According to PBEsol, Ca3MgTe4O16 [C2, no. 5] has a hole mass (harmonic mean over directions) of 2.675 m_e.
According to MACE-MPA-0 (machine-learned potential), Zr6PdGa [Pm-3, no. 200] has a longitudinal speed of sound in a polycrystal of 4.650 km/s, a transverse speed of sound in a polycrystal of 2.376 km/s and an elastic Debye temperature of 289.7 K.